a-InGaZnO4 (cooling rate 270 K/ps), Zn atom (bonded to 3 O; to 4 O without the defect; 3.58 Å from the defect) at an O vacancy holding one H (charge -1; as H on metal; the missing O was bonded to 2 In and 1 Zn; nearest metals In at 1.9 Å, In at 2.0 Å, In at 2.6 Å, Ga at 3.2 Å and Ga at 3.3 Å) | r2SCAN (remark: not checked against measurements; a learned potential made the glass; metals trap two of the electrons, and in HSE06 such forms are almost never as stable as charge +1; includes a lasting rearrangement of the glass; without the cell's charged background, about 0.2 eV higher per unit of positive charge; with the core hole its sign may differ) | initial-state Zn 1s binding-energy shift (relative to its element's mean in the defect-free film) 0.54 eV | initial-state Zn 1s binding-energy shift (relative to the same atom without the defect) 1.28 eV
amorphous InZnO_x (In/Zn = 1/3), Zn atom (bonded to 4 O; 3.06 Å from the defect) at an O vacancy holding two H (charge +2; as one H on metal and a hydroxyl; the missing O was bonded to 2 In and 2 Zn; nearest metals Zn at 1.8 Å, Zn at 2.3 Å, In at 2.5 Å, In at 2.6 Å and Zn at 2.8 Å) | r2SCAN (remark: not checked against measurements; a learned potential made the glass; without the cell's charged background, about 0.2 eV higher per unit of positive charge; with the core hole its sign may differ) | initial-state Zn 1s binding-energy shift (relative to its element's mean in the defect-free film) 0.00 eV | initial-state Zn 1s binding-energy shift (relative to the same atom without the defect) 0.28 eV
a-In–Ga–Zn–O with cation ratio In:Ga:Zn = 2:1:1, Zn atom (neighbours O at 1.89, 1.95, 1.97 and 2.02 Å; nearest metal In at 2.99 Å), defect-free, melt-quenched sample 5 | r2SCAN (remark: not checked against measurements; a learned potential made the glass) | initial-state Zn 1s binding-energy shift (relative to its element's mean in the defect-free film) 0.19 eV
amorphous In-Ga-Zn oxide (In:Ga:Zn = 10:1:1), Zn atom (neighbours O at 1.99, 2.02, 2.06, 2.08 and 2.09 Å; nearest metal In at 2.92 Å), defect-free, quenched sample 4 | r2SCAN (remark: not checked against measurements; a learned potential made the glass) | initial-state Zn 1s binding-energy shift (relative to its element's mean in the defect-free film) -0.20 eV
a-In–Ga–Zn–O with cation ratio In:Ga:Zn = 1:1:4, Zn atom (bonded to 3 O and 1 H; to 4 O without the defect; 1.72 Å from the defect) at an O vacancy holding one H (charge -1; as H on metal; the missing O was bonded to 1 In and 2 Zn; nearest metals Zn at 1.9 Å, Zn at 1.9 Å, In at 2.5 Å, Zn at 3.0 Å and Ga at 3.1 Å) | r2SCAN (remark: not checked against measurements; a learned potential made the glass; metals trap two of the electrons, and in HSE06 such forms are almost never as stable as charge +1; includes a lasting rearrangement of the glass; without the cell's charged background, about 0.2 eV higher per unit of positive charge; with the core hole its sign may differ) | initial-state Zn 1s binding-energy shift (relative to its element's mean in the defect-free film) 0.52 eV | initial-state Zn 1s binding-energy shift (relative to the same atom without the defect) 0.72 eV
a-In–Ga–Zn–O with cation ratio In:Ga:Zn = 1:3:6, Zn atom (bonded to 4 O; to 5 O without the defect; 2.43 Å from the defect) at interstitial H (charge -1; as a hydroxyl; nearest metals Zn at 2.4 Å, Zn at 2.5 Å, Zn at 2.6 Å, Ga at 2.6 Å and Zn at 3.0 Å) | r2SCAN (remark: not checked against measurements; a learned potential made the glass; metals trap two of the electrons, and in HSE06 such forms are almost never as stable as charge +1; includes a lasting rearrangement of the glass; without the cell's charged background, about 0.2 eV higher per unit of positive charge; with the core hole its sign may differ) | initial-state Zn 1s binding-energy shift (relative to its element's mean in the defect-free film) 0.28 eV | initial-state Zn 1s binding-energy shift (relative to the same atom without the defect) 0.01 eV
a-In–Ga–Zn–O with cation ratio In:Ga:Zn = 1:1:2, Zn atom (bonded to 4 O; 3.67 Å from the defect) at an O vacancy holding one H (charge -1; as H on metal; the missing O was bonded to 1 Ga and 2 Zn; nearest metals Ga at 1.8 Å, Zn at 2.0 Å, Zn at 2.6 Å, Zn at 3.2 Å and Zn at 3.7 Å) | r2SCAN (remark: not checked against measurements; a learned potential made the glass; it may ionize in a larger cell; metals trap two of the electrons, and in HSE06 such forms are almost never as stable as charge +1; includes a lasting rearrangement of the glass; without the cell's charged background, about 0.2 eV higher per unit of positive charge; with the core hole its sign may differ) | initial-state Zn 1s binding-energy shift (relative to its element's mean in the defect-free film) 0.02 eV | initial-state Zn 1s binding-energy shift (relative to the same atom without the defect) 0.12 eV
amorphous In-Ga-Zn oxide (In:Ga:Zn = 1:3:2), Zn atom (bonded to 4 O; 3.27 Å from the defect) at interstitial H (charge -1; as a hydroxyl; nearest metals Ga at 2.4 Å, Zn at 2.6 Å, In at 3.0 Å, Ga at 3.1 Å and Zn at 3.3 Å) | r2SCAN (remark: not checked against measurements; a learned potential made the glass; metals trap two of the electrons, and in HSE06 such forms are almost never as stable as charge +1; includes a lasting rearrangement of the glass; without the cell's charged background, about 0.2 eV higher per unit of positive charge; with the core hole its sign may differ) | initial-state Zn 1s binding-energy shift (relative to its element's mean in the defect-free film) -0.05 eV | initial-state Zn 1s binding-energy shift (relative to the same atom without the defect) 0.01 eV
a-In–Ga–Zn–O with cation ratio In:Ga:Zn = 5:1:6, Zn atom (bonded to 4 O; 2.40 Å from the defect) at an O vacancy (charge 0; the missing O was bonded to 2 In and 2 Zn; nearest metals Zn at 1.7 Å, In at 1.8 Å, In at 2.0 Å, Zn at 2.4 Å and Zn at 3.1 Å) | r2SCAN (remark: not checked against measurements; a learned potential made the glass; with the core hole its sign may differ) | initial-state Zn 1s binding-energy shift (relative to its element's mean in the defect-free film) 0.52 eV | initial-state Zn 1s binding-energy shift (relative to the same atom without the defect) 0.46 eV
amorphous InZnO_x (In/Zn = 1/1), Zn atom (bonded to 5 O; 3.99 Å from the defect) at an O vacancy holding one H (charge +1; as H on metal; the missing O was bonded to 3 In and 1 Zn; nearest metals Zn at 1.9 Å, In at 2.2 Å, In at 2.6 Å, In at 2.7 Å and Zn at 2.7 Å) | r2SCAN (remark: not checked against measurements; a learned potential made the glass; without the cell's charged background, about 0.2 eV higher per unit of positive charge; with the core hole its sign may differ) | initial-state Zn 1s binding-energy shift (relative to its element's mean in the defect-free film) -0.28 eV | initial-state Zn 1s binding-energy shift (relative to the same atom without the defect) -0.03 eV